Computed values

crystal	symmetry	case	functional	remark	maximum zone-center phonon frequency (no LO-TO splitting) [cm^-1]
L12-ordered CoPt₃	-	+2.4% shear strain between [110] and [001]	DFT-PBEsol	without LO-TO splitting	208
Ti₂GaN	R3̄m, rhombohedral	-	DFT-PBEsol	without LO-TO splitting	615
TiSSe	P-3m1	-	rVV10	without LO-TO splitting	348
BaAlBO₃F₂	P6₃/m, hexagonal	-	DFT-PBEsol	without LO-TO splitting	1275
HfZr₅Rh₄Cu₂	I4mm, tetragonal	-	PET-OMat-S (machine-learned potential)	without LO-TO splitting	205
D022 VNi₃	I4/mmm, tetragonal	-	PET-OMAD-S (machine-learned potential)	without LO-TO splitting	271
CH₂As₄	Pm, monoclinic	-	HSE06+D3(BJ)	without LO-TO splitting	3091
In₃Ga₂Al₂As₇	R3m, rhombohedral	on the lattice of In3Ga2Al2Sb7	DFT-PBEsol	without LO-TO splitting	285
CuNiP	P4/nmm, tetragonal	-	PET-OMat-S (machine-learned potential)	without LO-TO splitting	392
CaCuAs	P6₃/mmc, hexagonal	-	PET-OMat-S (machine-learned potential)	without LO-TO splitting	238
Ga5PAsSb3	R3m	on the lattice of In5PAsSb3	DFT-PBEsol	without LO-TO splitting	268
Ir₂ZnAl	P4/mmm, tetragonal	-	rev-vdW-DF2	without LO-TO splitting	351
beta-SbO₂	C2/c, monoclinic	-	DFT (r2SCAN)	without LO-TO splitting	801
Sr3SSe2	P-3m1	+1% uniaxial strain along [1-100], other dimensions held	DFT-PBEsol	without LO-TO splitting	228
TiPt₆Pd	P4/mmm, tetragonal	at 15 GPa	DFT (r2SCAN)	without LO-TO splitting	225
Mg₂CdHg₄S₇	R3m, rhombohedral	+1.5% biaxial strain in the (0001) plane	hybrid DFT (HSE06)	without LO-TO splitting	378
LuCoSi	P4/nmm, tetragonal	-	DFT (r2SCAN)	without LO-TO splitting	374
Sr2OBrI	C2/m	-	r2SCAN+D4	without LO-TO splitting	462
CaInO2Br	C2/m	-	hybrid DFT (HSE06)	without LO-TO splitting	576
SnIn₄Te₇	P3̄m1, trigonal	on the lattice of SnSb4Te7	r2SCAN+rVV10	without LO-TO splitting	157
monoclinic Cu₂GeS₃	Cc, monoclinic	-0.8% uniaxial strain along [001]	DFT-PBEsol	without LO-TO splitting	390
Li5PTe	P4/mmm	-	DFT-PBEsol	without LO-TO splitting	448
NbGa	Cmcm, orthorhombic	-	DFT (r2SCAN)	without LO-TO splitting	299
YAuSi	P6̄2m, hexagonal	-	DFT-PBEsol	without LO-TO splitting	304